SevenNet-0 (machine-learned potential) gives IrRe3 in Pm-3m an atomic volume of 15 A^3/atom. r2SCAN+SOC gives Zr4RuAlC2 in P-6m2 a near-Fermi-level density of states (DOS, window half-width ≈ 0.2 eV) of 0.594 states/eV per atom. AM05 predicts that Ba<sub>3</sub>Sc<sub>2</sub>ZrS<sub>9</sub> in P-3m1 has a near-Fermi-level density of states (DOS, window half-width ≈ 0.4 eV) of 0.572 states/eV per atom. PET-OMAD-S (machine-learned potential) gives MgPtPd<sub>2</sub> in P4/mmm a modulus of rigidity (Hill average) of 60.43 GPa, a Young's modulus (Voigt–Reuss–Hill average) of 162.2 GPa, an elastic constant C<sub>11</sub> of 210.2 GPa, an elastic constant C<sub>12</sub> of 148.8 GPa, an elastic constant C<sub>13</sub> of 150.4 GPa and an elastic constant C<sub>33</sub> of 216.2 GPa.